Ca2YAu3 (space group Cmmm), (010) surface, 22.8 Å film by r2SCAN+SOC => surface energy σ 0.72 J/m^2
hexagonal AgPdLa2Ge2 (space group P-6m2), (11-20) facet, 11.0 Å slab by DFT-r2SCAN => surface energy σ 1.23 J/m^2
tetragonal CoRhP (space group P4/nmm), (100) facet, 8.7 Å slab by r2SCAN+rVV10 => surface energy σ 2.53 J/m^2
Sc2Pt4AlSi (space group Amm2), (010) surface, 3.5 Å film by DFT-PBEsol => surface energy σ 1.79 J/m^2